First-principles data

formula	space group	functional	lowest optical phonon at the zone centre (negative if imaginary) [cm⁻¹]
PdCu2Sn2	P-6m2, no. 187	PET-OMat-S (machine-learned potential)	52.02
V3Mo8	C2/m, no. 12	DFT-PBEsol	92.66
Ca8Y	I4/mmm, no. 139	DFT-PBEsol	88.85
NaCa3Bi2H	Immm, no. 71	PET-OMat-S (machine-learned potential)	-93.76
V4Fe5Al	P4/mmm	PET-OMat-S (machine-learned potential)	79.59
LaPtPdIn	P6_3mc, no. 186	PET-OMAD-S (machine-learned potential)	46.04
BiSb3Te6	Pm, no. 6	PET-OMat-S+D3(BJ) (machine-learned potential)	36.55
MgIr2Zn6	R-3m, no. 166	DFT-PBEsol	27.70